* Pd4AuIn3 in P4/mmm, neutral In-site vacancy (site 3 of 3), cell size N_atoms = 32: mBEEF mean density of states in a window of roughly ±0.4 eV centred on EF 0.376 states/eV per atom
* In7AlN8 in P3m1, neutral N-site vacancy (site 1 of 8), 48-atom supercell, elemental reference states: MACE-MPA-0 (machine-learned potential) defect formation enthalpy ΔHf 1.1 eV
* beta-Sr2SiO4 in P21/c, Ge incorporated on the O sublattice (site 3 of 4), 1 out of 16: rSCAN (remark: doubtful: it includes the strain energy of another functional's geometry) substitution energy 9.0 eV
* Cu3In7 in Im-3m, neutral In on the Cu site, Cu-rich limit, 40-atom supercell: DFT (PBEsol) defect formation enthalpy ΔHf 0.8 eV
* MgZnGe2P4 in I-4: SCAN+rVV10 V/N 21 Å³ per atom
* TiSiC2 in R3m: hybrid DFT (HSE06) calculated largest energy gap near the Fermi level 1.714 eV, calculated gap between the highest occupied and lowest unoccupied levels 1.714 eV
* BaV3O8 in P21/m: DFT-LDA maximum spin magnetic moment on a single atom 0.760 Bohr magnetons
* Li2PbGeSe4 in I-42m, (100) face, slab thickness = 6.8 Å: hybrid DFT (HSE06) average distance from each atom to its closest neighbor 2.490 angstrom, height difference between the highest and lowest nuclei in the film 6.436 angstrom, min. internuclear distance 2.330 angstrom
* CuAg3Cd2Ge2Se4Te4 in P1: DFT (PBEsol) E_f -0.2 eV per atom
* CsZn2BO3Cl2 in R32: DFT (PBEsol) calculated largest energy gap near the Fermi level 3.884 eV, calculated gap between the highest occupied and lowest unoccupied levels 3.884 eV
* ZrNb3N4 in P-6m2, F incorporated on the N sublattice (next to 6 Nb), 1 out of 16: DFT (r2SCAN) a 3.023 angstrom, c lattice constant 11.23 angstrom, ⟨d⟩ from the doped site to its 6 NNs 2.339 angstrom, change in cell volume per atom 1.387 %
* Cu2ZnGaTe4 in I-42m, neutral Cu on the Zn site, 32-atom supercell, elemental reference states: MACE-MPA-0 (machine-learned potential) defect formation enthalpy ΔHf 0.9 eV
* KLi2SbSe4 in I-42m, (100) face, slab thickness = 3.5 Å: hybrid DFT (HSE06) average distance from each atom to its closest neighbor 2.598 angstrom, height difference between the highest and lowest nuclei in the film 2.678 angstrom, min. internuclear distance 2.452 angstrom
* WMoSSe3 in P21/m: DFT-LDA (remark: doubtful: it includes the strain energy of another functional's geometry) E_f -0.8 eV per atom
* stishovite (SiO2) in P42/mnm, H substituting for O, 6.25% H: DFT (r2SCAN) a 4.210 angstrom, c lattice constant 2.689 angstrom, ⟨d⟩ from the doped site to its 3 NNs 1.843 angstrom, change in cell volume per atom 1.912 %
* Al2CS in P-4m2, Ge substituting for C, 1 in 8: hybrid DFT (HSE06) (remark: doubtful: it includes the strain energy of another functional's geometry) substitution energy 1.2 eV
* Mo3CrC4 in Imm2: DFT (r2SCAN) mean density of states in a window of roughly ±0.2 eV centred on EF 0.242 states/eV per atom
* LaBS3 in P21/m, (100) face, slab thickness = 10.0 Å: TASK E_vac − E_CBM 3.3 eV
* CaCrO3, (001) film, about 8 Å thick, with S for the outermost O: DFT (PBEsol) mean density of states in a window of roughly ±0.2 eV centred on EF 0.388 states/eV per atom, spin polarization around the Fermi energy 99.72 %, maximum spin magnetic moment on a single atom 2.221 Bohr magnetons
* Ru2GeSi in Fm-3m, (110) surface, 6.3 Å film: hybrid DFT (HSE06) vacuum work function 4.8 eV
* Ac2SH4 in R-3m, neutral H-site vacancy (11-fold site), cell size N_atoms = 49: TASK net μ_spin per cell 1.003 Bohr magnetons, maximum spin magnetic moment on a single atom 0.083 Bohr magnetons
* BaPt2Cd4 in P42/mnm, Hg incorporated on the Cd sublattice, 1 out of 16: TM (remark: doubtful: it includes the strain energy of another functional's geometry) substitution energy 0.1 eV
* 1T-SiTe2, Pb incorporated on the Si sublattice, 1 out of 9: rev-vdW-DF2 mean density of states in a window of roughly ±0.4 eV centred on EF 0.510 states/eV per atom
* InAlP2 in I-42d, (110) face, slab thickness = 4.0 Å: hybrid DFT (HSE06) calculated band gap Eg 2.8 eV [expt.: Al0.5In0.5P (alloy, F-43m): smallest direct gap = 2.61 eV (film, 6e+17 carriers per cm³, p-type cladding layer in laser structure, photoreflectance)]